According to HISS, a neutral Ga-on-Cu antisite in TaCuGaAl (Pmmm) (32-atom cell) has a density of states N(E) averaged over approximately EF ± 0.4 eV of 0.183 states/eV per atom.
According to r2SCAN+rVV10, a neutral O monovacancy (V_O) (site 1 of 3) in NbCaSr2O6 (P21/c, #14) (40-atom cell) has a density of states N(E) averaged over approximately EF ± 0.4 eV of 0.731 states/eV per atom.
According to rev-vdW-DF2, Cd substituting for Al (4-fold site) in Ba5InAl5 (P-6m2) (1 in 15) (remark: doubtful: the cells may differ in a second way, such as a distortion that only some of them made, so their differences needn't come from the stated change) has a density of states N(E) averaged over approximately EF ± 0.4 eV of 0.643 states/eV per atom.
According to r2SCAN+D3(BJ)-ATM, a neutral Sc monovacancy (V_Sc) (site 2 of 2) in SnPd12Sc3 (P4/mmm, #123) (32-atom cell) has a density of states N(E) averaged over approximately EF ± 0.4 eV of 0.671 states/eV per atom.
According to HSE06, neutral antisite Mg on the Ca sublattice (Mg_Ca) in ordered Ba0.5Ca0.5Mg0.5Zn0.5 (F-43m, #216) (32-atom cell) has a density of states N(E) averaged over approximately EF ± 0.4 eV of 0.740 states/eV per atom.
At the PBEsol level, Sn replacing Ge (Sn_Ge) (3-fold site) in PtLaGe2 (P21/m, #11) (1 in 16) shows a density of states N(E) averaged over approximately EF ± 0.4 eV of 0.393 states/eV per atom.
At the PBEsol level, a neutral H interstitial in SnGe (Cm) (36-atom cell) shows a density of states N(E) averaged over approximately EF ± 0.4 eV of 0.161 states/eV per atom.
At the AM05 level, a neutral Pd monovacancy (V_Pd) (12-fold site) in Pd5ScSb (P4/mmm, #123) (28-atom cell) shows a density of states N(E) averaged over approximately EF ± 0.4 eV of 0.279 states/eV per atom.